- α-quartz silica (No. 154), (0001) surface, t_film = 9.1 Å: PBEsol+D3(BJ) ionization energy 8.36 eV [experimental value: SiO2 (amorphous): ionisation energy 9.4 eV]
- Ge4S2Se3Sn (No. 160), (11-20) surface, t_film = 7.8 Å: DFT-LDA (remark: doubtful: the cells may differ in a second way, such as a distortion that only some of them made, so their differences needn't come from the stated change) ionization energy 5.03 eV